Simulation summary

CdI2-type PtO₂ by r2SCAN+D4 → density ρ 10.84 g cm⁻³, signed distance to the hull of all other phases (positive above) 64 meV atom⁻¹; vs measured: density = 10.2 g/cm³